Simulation summary

Q: What does transition-state theory on ωB97M-V//r2SCAN+rVV10 give for TiBr4 adsorbed on amorphous SiO2 with 4.1×10¹⁴ OH/cm² (supercell area of 1.45 nm²) (remark: not checked against measurements; one patch of a glass that a learned potential made; the reference surface relaxed to a lower form; the slab has a lower form)?
A: The Arrhenius activation energy for molecular desorption (250 °C) is 0.66 eV, the common logarithm of k_des in s⁻¹ for the molecularly adsorbed species leaving intact at 150 °C is 9.6, the common logarithm of k_des in s⁻¹ for the molecularly adsorbed species leaving intact at 250 °C is 11.1, the common logarithm of k_des in s⁻¹ for the molecularly adsorbed species leaving intact at 350 °C is 12.1 and the common logarithm of k_des in s⁻¹ for the molecularly adsorbed species leaving intact at 450 °C is 12.8.

Q: What does transition-state theory on rev-vdW-DF2//r2SCAN+rVV10 give for bis(cyclopentadienyl)dihydridomolybdenum adsorbed on a full inhibitor layer of bis(dimethylamino)dimethylsilane (bound by SiMe2(NMe2)2 + H* → SiC4H12N* + C2H7N; 1.8 per nm²), less one molecule per cell, on amorphous Al2O3 with 7.2×10¹⁴ OH/cm² (supercell area of 1.11 nm²) (remark: not checked against measurements; one patch of a glass that a learned potential made; the slab has a lower form; with estimated vibrations)?
A: The Arrhenius activation energy for molecular desorption (250 °C) is 0.91 eV, the common logarithm of k_des in s⁻¹ for the molecularly adsorbed species leaving intact at 150 °C is 6.2, the common logarithm of k_des in s⁻¹ for the molecularly adsorbed species leaving intact at 250 °C is 8.3 and the common logarithm of k_des in s⁻¹ for the molecularly adsorbed species leaving intact at 350 °C is 9.6.

Q: What does transition-state theory on r2SCAN+rVV10 give for tetrakis(dimethylamido)hafnium adsorbed on a full inhibitor layer of ethanethiol (bound by EtSH + OH* → C2H5S* + H2O; 3.3 per nm²), less one molecule per cell, on amorphous HfO2 with 6.7×10¹⁴ OH/cm² (supercell area of 1.19 nm²) (remark: not checked against measurements; one patch of a glass that a learned potential made; with estimated vibrations)?
A: The Arrhenius activation energy for molecular desorption (250 °C) is 1.14 eV, the base-10 logarithm of the Arrhenius A factor for non-dissociative desorption in s⁻¹ at 250 °C is 19.1, the common logarithm of k_des in s⁻¹ for the molecularly adsorbed species leaving intact at 150 °C is 5.5, the common logarithm of k_des in s⁻¹ for the molecularly adsorbed species leaving intact at 250 °C is 8.1 and the common logarithm of k_des in s⁻¹ for the molecularly adsorbed species leaving intact at 350 °C is 9.9.

Task: estimate the transition-state theory on r2SCAN+rVV10 result for (ethylcyclopentadienyl)(pyrrolyl)ruthenium adsorbed on amorphous Ta2O5 with 4.7×10¹⁴ OH/cm² (supercell area of 1.27 nm²) (remark: not checked against measurements; one patch of a glass that a learned potential made; the slab has a lower form).
Answer: Arrhenius activation energy for molecular desorption (250 °C) 1.83 eV, base-10 logarithm of the Arrhenius A factor for non-dissociative desorption in s⁻¹ at 250 °C 18.7, common logarithm of k_des in s⁻¹ for the molecularly adsorbed species leaving intact at 150 °C -3.1, common logarithm of k_des in s⁻¹ for the molecularly adsorbed species leaving intact at 250 °C 1.1, common logarithm of k_des in s⁻¹ for the molecularly adsorbed species leaving intact at 350 °C 3.9 and common logarithm of k_des in s⁻¹ for the molecularly adsorbed species leaving intact at 450 °C 5.9

Q: What does transition-state theory on optB88-vdW//r2SCAN+rVV10 give for MoO2Cl2 adsorbed on a full inhibitor layer of (dimethylamino)trimethylsilane (bound by SiMe3(NMe2) → SiC5H14N* + ½ H2; 2.0 per nm²) on W (110), bare (supercell area of 1.48 nm²) (remark: not checked against measurements; with estimated vibrations)?
A: The Arrhenius activation energy for molecular desorption (400 °C) is 1.56 eV, the common logarithm of k_des in s⁻¹ for the molecularly adsorbed species leaving intact at 250 °C is 2.9, the common logarithm of k_des in s⁻¹ for the molecularly adsorbed species leaving intact at 400 °C is 6.3 and the common logarithm of k_des in s⁻¹ for the molecularly adsorbed species leaving intact at 550 °C is 8.4.

Q: What does transition-state theory on ωB97M-V//r2SCAN+rVV10 give for HfCl4 adsorbed on a full inhibitor layer of 1,2-ethanedithiol (bound by ethanedithiol + NH2* → C2H5S2* + NH3; 3.4 per nm²), less one molecule per cell, on amorphous Si3N4 film surface with NH2 and NH site densities of 4.3 and 4.3 nm⁻², respectively (supercell area of 1.16 nm²) (remark: not checked against measurements; one patch of a glass that a learned potential made; the reference layer relaxed to a lower form; the slab has a lower form; with estimated vibrations)?
A: The Arrhenius activation energy for molecular desorption (250 °C) is 1.41 eV, the common logarithm of k_des in s⁻¹ for the molecularly adsorbed species leaving intact at 150 °C is 0.6, the common logarithm of k_des in s⁻¹ for the molecularly adsorbed species leaving intact at 250 °C is 3.8 and the common logarithm of k_des in s⁻¹ for the molecularly adsorbed species leaving intact at 350 °C is 6.0.

Q: What does transition-state theory on optB88-vdW//r2SCAN+rVV10 give for MoOCl4 adsorbed on AlN(0001), with NH2 on three in four of the top Al atoms and NH3 on the rest (1.00 nm² cell) (remark: not checked against measurements; an electron probably moves on adsorption; the adsorbed molecule is an ion; the polar slab has an unscreened field)?
A: The Arrhenius activation energy for molecular desorption (250 °C) is 0.88 eV, the common logarithm of k_des in s⁻¹ for the molecularly adsorbed species leaving intact at 150 °C is 6.1, the common logarithm of k_des in s⁻¹ for the molecularly adsorbed species leaving intact at 250 °C is 8.1, the common logarithm of k_des in s⁻¹ for the molecularly adsorbed species leaving intact at 350 °C is 9.5 and the common logarithm of k_des in s⁻¹ for the molecularly adsorbed species leaving intact at 450 °C is 10.4.

Q: What does transition-state theory on optB88-vdW//r2SCAN+rVV10 give for tetrakis(dimethylamido)hafnium adsorbed on Ru (0001), bare (supercell area of 1.01 nm²) (remark: not checked against measurements; crowded by its periodic images)?
A: The Arrhenius activation energy for molecular desorption (250 °C) is 3.20 eV, the common logarithm of k_des in s⁻¹ for the molecularly adsorbed species leaving intact at 150 °C is -14.5, the common logarithm of k_des in s⁻¹ for the molecularly adsorbed species leaving intact at 250 °C is -7.2, the common logarithm of k_des in s⁻¹ for the molecularly adsorbed species leaving intact at 350 °C is -2.3 and the common logarithm of k_des in s⁻¹ for the molecularly adsorbed species leaving intact at 450 °C is 1.3.